Simulation summary

Task: estimate the r2SCAN+U result for MoO₅Se [P2₁/c, monoclinic].
Answer: net moment 0.0 μB per atom

Q: What does r2SCAN+rVV10 give for F₃Hg₃O₂Tl [Cm, monoclinic]?
A: The net moment is 0.0 μB per atom.

Q: What does r2SCAN meta-GGA give for Na₂Pb₃ [P4₁32, cubic]?
A: The net moment is 0.0 μB per atom.

Task: estimate the r2SCAN meta-GGA result for Ag₄GdLi₅ [C2/m, monoclinic].
Answer: net moment 0.0 μB per atom

Q: What does r2SCAN meta-GGA give for NpFeSi [Pnma]?
A: The net moment is 0.0 μB per atom.

Q: What does r2SCAN meta-GGA give for InK₂NaP₂ [Ibam, orthorhombic]?
A: The net moment is 0.0 μB per atom.

Task: estimate the r2SCAN meta-GGA result for Ba4SnS5 [R-3m].
Answer: net moment 0.0 μB per atom

Q: What does DFT (PBE) give for CGdRu₂Si [Cmcm, orthorhombic]?
A: The net moment is 0.0 μB per atom.

Task: estimate the r2SCAN+rVV10 result for CsPbO(CO3) [P1].
Answer: net moment 0.0 μB per atom

Q: What does DFT (PBE) give for RhSr [Cmcm, orthorhombic]?
A: The net moment is 0.0 μB per atom.

Q: What does DFT (PBE) give for AgInS₂ (AIS) [P4₂/m, tetragonal]?
A: The net moment is 0.0 μB per atom.

Task: estimate the r2SCAN meta-GGA result for Ag₂CoSe₂ [Ibam, orthorhombic].
Answer: net moment 0.0 μB per atom